DFT results

CePdSb₂ (cerium palladium antimonide) (#129)
functional: r²SCAN
log moment slope with log volume: 0.97
hydrostatic bulk modulus: 60.9 GPa

Hf₂NbIr intermetallic (#123)
functional: r²SCAN
nearest neighbours (Hf–Ir): 2.83 Å
nearest neighbours (Hf–Nb): 2.95 Å